Calculated properties

BiLa3O7(001) slab [Cmcm, #63], terminated by half a plane of LaBi, with 2 O beneath, from the bulk band edges
functional: r2SCAN meta-GGA
ionisation energy: 5.33 eV

CrO5Se(100) slab [P-1, #2], terminated by half a plane of O, with Se, O, half a plane of O and O beneath, from the bulk band edges
functional: HSE06 hybrid DFT
ionisation energy: 9.57 eV

AlCu2BSe4(110) slab [I-4, #82], CuBSe2-terminated, with Se beneath, from the bulk band edges
functional: r2SCAN meta-GGA
ionisation energy: 5.23 eV

Sn2Mg2AsP3(100) slab [C2, #5], terminated by half a plane of P, with MgSn beneath, from the bulk band edges
functional: HSE06 hybrid DFT
ionisation energy: 5.81 eV

ZnLa2O4(010) slab [C2/m, #12], ZnLa2O4-terminated, with ZnLa2O4 beneath, from the bulk band edges
functional: r2SCAN meta-GGA
ionisation energy: 4.58 eV

bismuth nickel manganese oxide(010) slab [P21/c, #14], O-terminated, with O and Bi beneath, from the bulk band edges
functional: r2SCAN+U
ionisation energy: 5.70 eV

CuLaBaS3(100) slab [Pnma, #62], Ba-terminated, with S, LaS, Cu and S beneath, from the bulk band edges
functional: r2SCAN meta-GGA
ionisation energy: 2.44 eV

Mg3MnO8B2(100) slab [C2/m, #12], O-terminated, with Mg, O and B beneath, from the bulk band edges
functional: r2SCAN+U
ionisation energy: 6.85 eV

TlCuHfS3 [Cmcm], (021) surface, ending in S over Hf, from the bulk band edges
functional: HSE06 hybrid DFT
ionisation energy: 5.86 eV

ErLaS3(001) slab [P21/m, #11], S-terminated, with Er beneath, from the bulk band edges
functional: r2SCAN meta-GGA
remark: 4f levels left out
ionisation energy: 5.35 eV

Al8Sr14Ge3(10-11) slab [R-3, #148], terminated by half a plane of Sr, with Sr beneath, from the bulk band edges
functional: r2SCAN meta-GGA
ionisation energy: 2.85 eV

W11MoO36 [Pmmm], (001) surface, ending in half a plane of O over O, W2O2, O, 2 O, WO, 2 O, O, W2O2, O, 2 O, WO, 2 O, O, W2O2, O, 2 O and WO, from the bulk band edges
functional: HSE06 hybrid DFT
ionisation energy: 8.42 eV

Nb2Te3O11(010) slab [P21212, #18], O-terminated, with Te beneath, from the bulk band edges
functional: HSE06 hybrid DFT
ionisation energy: 8.21 eV

HgCs2O2(110) slab [I4/mmm, #139], HgCs2O2-terminated, with HgCs2O2 beneath, from the bulk band edges
functional: r2SCAN+rVV10
ionisation energy: 3.93 eV

LaSiO3F [P-62c], (10-10) surface, ending in 2 O over 2 La, from the bulk band edges
functional: HSE06 hybrid DFT
ionisation energy: 6.93 eV

AgLa3SiS7(10-10) slab [P63, #173], S-terminated, with S and La beneath, from the bulk band edges
functional: HSE06 hybrid DFT
ionisation energy: 6.27 eV